Calculated properties

A (100)-oriented surface of tetragonal Ti2Ga3 [#83] (slab thickness = 21.7 Å) was studied in r²SCAN, where its electronic density of states near the Fermi level (within about 0.2 eV) equals 0.527 states/eV per atom.
Within DFT-LDA, triclinic K2B2S7 [#2] is found to have a theoretical largest gap near EF of 2.339 eV and a theoretical occupied-unoccupied gap of 2.339 eV.
A Mg_Au center in fischesserite (Ag3AuSe2) (1 out of 4) was studied in r²SCAN, where its energy of substitution equals -0.45 eV.
Sr2Zn2BiAsF2 [Imma] was studied in r²SCAN, where its orientationally averaged effective hole mass (harmonic average) equals 0.312 mₑ.
Within GGA-PBEsol, Sb substituting for Cu in Ba2CuO3 [Immm] (1 in 5) (remark: doubtful: the average over energy may be far from the value at the Fermi level itself, and can even change the other way) is found to have an electronic density of states near the Fermi level (within about 0.4 eV) of 0.123 states/eV per atom.
A (11-20)-oriented surface of hexagonal Co4PdNi [#187] (slab thickness = 7.6 Å) was studied in BEEF-vdW (remark: doubtful: it includes the strain energy of another functional's geometry), where its specific surface energy equals 2.06 J/m^2.
N substituting for O (site 4 of 4) in SrGa2B2O7 [Cmcm] (7.14% N) was studied in HSE, where its theoretical largest gap near EF equals 2.504 eV, its theoretical occupied-unoccupied gap equals 2.396 eV, its total magnetization of the cell equals 1 μ_B and its maximum spin magnetic moment on a single atom equals 0.491 μ_B.
trigonal KMnVF6 [#149] was studied in WC, where its total magnetic moment per atom equals 0.78 μ_B/atom.
Within r²SCAN+D3(BJ)+SOC, a (110)-oriented surface of cubic Hf2MoPd [#225] (slab thickness = 4.6 Å) (remark: doubtful) is found to have an electronic density of states near the Fermi level (within about 0.2 eV) of 0.664 states/eV per atom.
An O_i (q = 0) center in monoclinic Sr2CuP2O8 [#12] (26 atoms/cell) was studied in GGA-PBEsol (remark: not the ground state), where its total magnetization of the cell equals 2 μ_B and its maximum spin magnetic moment on a single atom equals 0.628 μ_B.
A Cu_Pt center in trigonal PtAs [#164] (1 out of 18) was studied in HSE, where its electronic density of states near the Fermi level (within about 0.4 eV) equals 0.323 states/eV per atom.
Within mBEEF, CaIn2PbBr6 [R3] is found to have an enthalpy of formation of -1.34 eV per atom.
Within r²SCAN, a Cr_In center in wolframite indium niobate (1 out of 4) is found to have a total magnetization of the cell of 3 μ_B and a maximum spin magnetic moment on a single atom of 2.590 μ_B.
tetragonal TiMo7 [#123] was studied in HSE, where its electronic density of states near the Fermi level (within about 0.4 eV) equals 0.415 states/eV per atom.
Within MS-B86bl, hexagonal Y3Ir2In4 [#174] (remark: doubtful: it includes the strain energy of another functional's geometry) is found to have an enthalpy of formation of -0.69 eV per atom.
A (100)-oriented surface of orthorhombic MnFe7 [#65] (slab thickness = 5.6 Å) was studied in HSE, where its theoretical energy band gap equals 0.00 eV.
Within optB88-vdW, a neutral Hf vacancy (14-fold site) in Hf3InN [Cmcm] (30-atom cell, from the pure elements) (remark: doubtful: it includes the strain energy of another functional's geometry) is found to have a defect formation enthalpy ΔHf of 2.47 eV.
triclinic TaVSn2Se8 [#2] was studied in HSE06+D3(BJ), where its theoretical energy band gap equals 0.00 eV.
tetragonal RhGaO4 [#109] was studied in r²SCAN, where its enthalpy of formation equals -1.25 eV per atom.
The (001) surface of Zr2CuSi4 [Cmcm] (9.2 Å film) was studied in HSE, where its electronic density of states near the Fermi level (within about 0.2 eV) equals 0.347 states/eV per atom.
trigonal SrInAlGe2 [#156] was studied in PET-MAD-S 1.6 (machine-learned potential), where its lowest zone-centre optic mode frequency (negative when imaginary) equals 76.48 cm-1.
As substituting for P (site 4 of 4) in Ge4RuP4 [P1] (1 in 16) was studied in rev-vdW-DF2, where its theoretical largest gap near EF equals 0.787 eV and its theoretical occupied-unoccupied gap equals 0.787 eV.
A Ge_Al center (site 1 of 5) in trigonal InAl5AsSb5 [#156] (1 out of 20) was studied in HSE (remark: doubtful), where its total magnetization of the cell equals 0.000 μ_B and its maximum spin magnetic moment on a single atom equals 0.000 μ_B.
A (10-10)-oriented surface of hexagonal Y3PtAl3Si2 [#189] (slab thickness = 11.8 Å) was studied in HSE12, where its theoretical energy band gap equals 0.00 eV.